DFT results

Crystal, Space group, System, Functional, Remark, Result, lab value
tetragonal Al₂AuNb, P4/mmm, -, DFT-r2SCAN, -, lowest Γ-point phonon frequency excluding acoustic modes (imaginary reported as negative) 80.80 cm⁻¹, -
hexagonal AsCuZn, P6₃mc, +1.6% equibiaxial strain in (112̄0), DFT-HSE06, without LO-TO splitting, highest Γ-point phonon frequency 223 cm⁻¹, -
tetragonal zinc titanium nitride, I4̄2d, +1.5% equibiaxial strain in (001), DFT-r2SCAN, -, out-of-plane strain normal to (001) -1.937 %, -
MgSc2ZrO, P4/mmm, -, MACE-MPA-0 (machine-learned potential), -, lowest Γ-point phonon frequency excluding acoustic modes (imaginary reported as negative) 150.8 cm⁻¹, -
t-hafnium(IV) oxide, -, -, PET-OMat-S+D3(BJ) (machine-learned potential), -, "mean κ_lat (T = 300 K) 4.275 W m⁻¹ K⁻¹; lattice thermal conductivity κ⊥ (normal to c) at 300 K 4.463 W m⁻¹ K⁻¹; c-axis lattice thermal conductivity at 300 K 3.897 W m⁻¹ K⁻¹; isotopically pure lattice thermal conductivity κ_pure at 300 K, averaged over x, y and z 4.279 W m⁻¹ K⁻¹", "HfO2 (monoclinic, P21/c): thermal conductivity = 1.14 W/(m K); HfO2 (phase not stated): thermal conductivity = 1.7 W/(m K)"
CuMgPtSb, F-43m, -, r2SCAN+SOC, -, ΔHf -0.2 eV per atom, -
ThCr2Si2-type As₂BaRh₂, -, -, r2SCAN+D3(BJ)+SOC, -, volume per atom 21 Å^3/atom, -
GaBNP, P3m1, at 2 GPa, DFT-PBEsol, -, calculated E_gap 0.5 eV, -
monoclinic S₄SnV, P2/m, -, vdW-DF-C09, -, ΔHf -0.8 eV per atom, -
tetragonal CCuMgNi₂, P4/mmm, -, DFT-r2SCAN, -, ΔHf 0.0 eV per atom, -
Pt2Ge2TeS, P21, at 20 GPa, AM05, -, volume per atom 17 Å^3/atom, -
trigonal C₃Si₂Ti, P3m1, uniaxially strained by -2% along [0001], PET-OMat-S (machine-learned potential), -, volume per atom 11 Å^3/atom, -
cubic Cu₂MgSc, Fm3̄m, +2% equibiaxial strain in (111), DFT-r2SCAN, without LO-TO splitting, highest Γ-point phonon frequency 279 cm⁻¹, -
tetragonal PdV₈, I4/mmm, -, MACE-MPA-0 (machine-learned potential), -, G_Hill 50.55 GPa; modulus of elasticity (Hill average) 139.2 GPa; C11 278.9 GPa; C12 146.2 GPa; C13 143.9 GPa; C33 261.7 GPa, -
tetragonal Au₄In₃Zn, P4/mmm, -, PBEsol+D3(BJ), -, D(E) averaged from about 0.2 eV below to about 0.2 eV above EF 0.409 states/eV per atom, -
orthorhombic AuSSrTe₂Y, Cmcm, lattice parameters set to SrLaAuSTe₂ values, PBE0, -, calculated E_gap 2.2 eV, -